Calculated properties

Within DFT-r2SCAN, the (001) surface of PdZn (space group Cmmm) is found to have a surface energy of 1.44 J m⁻².
Within DFT-r2SCAN, the (11-22) surface of Si<sub>5</sub>C<sub>2</sub>N<sub>4</sub> (space group #185) (remark: may be polar) is found to have a surface energy of 3.32 J m⁻².
Within DFT-r2SCAN, the (331) surface of Fe3Rh (space group Fm-3m) is found to have a surface energy of 2.53 J m⁻².
The (100) surface of NaZnSb (sodium zinc antimonide) (space group #61) was studied in DFT-r2SCAN, where its surface energy equals 0.45 J m⁻².
Within DFT-r2SCAN, the (111) surface of TaMo8Fe (space group P4/m) is found to have a surface energy of 3.23 J m⁻².
Within DFT-r2SCAN, the (001) surface of Ba<sub>4</sub>LaO<sub>4</sub> (space group #87) is found to have a surface energy of 0.29 J m⁻².
The (110) surface of AlTaO<sub>4</sub> (aluminium tantalate) (space group #13) was studied in DFT-r2SCAN, where its surface energy equals 1.42 J m⁻².
Within DFT-r2SCAN, the (101) surface of IrO<sub>2</sub> (iridium dioxide) (space group #136) is found to have a surface energy of 2.00 J m⁻².
The (013) surface of La2BiSbO4Se2 (space group Amm2) was studied in DFT-r2SCAN, where its surface energy equals 0.70 J m⁻².
Within r2SCAN+rVV10, the (001) surface of CuCdBS<sub>3</sub> (space group #9) (remark: may be polar) is found to have a surface energy of 0.65 J m⁻².
The (10-13) surface of CdCl<sub>2</sub> (cadmium(II) chloride) (space group #164) was studied in r2SCAN+rVV10, where its surface energy equals 0.26 J m⁻².
Within DFT-r2SCAN, the (112) surface of Hf<sub>2</sub>ZnGe<sub>2</sub>As<sub>2</sub> (space group #115) is found to have a surface energy of 1.13 J m⁻².
Within DFT-r2SCAN, the (010) surface of La<sub>2</sub>ZnSnO<sub>6</sub> (space group #14) is found to have a surface energy of 1.20 J m⁻².
Within DFT-r2SCAN, the (11-2) surface of LaAcBe<sub>2</sub>O<sub>5</sub> (space group #9) (remark: may be polar) is found to have a surface energy of 1.11 J m⁻².
Within DFT-r2SCAN, the (211) surface of Fe3Cu (space group Fm-3m) is found to have a surface energy of 2.27 J m⁻².
The (111) surface of Cd<sub>4</sub>SbP<sub>3</sub> (space group #4) was studied in r2SCAN+rVV10, where its surface energy equals 0.65 J m⁻².
The (001) surface of PbTiO3 (space group P4122) was studied in DFT-r2SCAN, where its surface energy equals 0.77 J m⁻².
Within DFT-r2SCAN, the (101) surface of Ca4LaBiTa2O12 (space group P21) is found to have a surface energy of 1.01 J m⁻².
The (01-1) surface of Zn<sub>12</sub>GaAl<sub>3</sub>Sb<sub>8</sub>Te<sub>10</sub> (space group #1) was studied in r2SCAN+rVV10 (remark: may be polar), where its surface energy equals 0.53 J m⁻².
Within DFT-r2SCAN, the (01-11) surface of Ca<sub>2</sub>MgHgS<sub>4</sub> (space group #164) (remark: perhaps lowered by a distortion) is found to have a surface energy of 0.41 J m⁻².
Within r2SCAN+rVV10, the (010) surface of Na<sub>2</sub>TiSe<sub>3</sub> (space group #12) is found to have a surface energy of 0.49 J m⁻².
The (21-30) surface of RbAg<sub>3</sub>Au<sub>2</sub> (space group #191) was studied in DFT-r2SCAN, where its surface energy equals 0.67 J m⁻².
Within DFT-r2SCAN, the (100) surface of Li<sub>2</sub>ZnGa (space group #215) is found to have a surface energy of 0.89 J m⁻².
Within DFT-PBEsol, the (111) surface of ScCu<sub>2</sub>Al (space group #225) is found to have a surface energy of 1.75 J m⁻².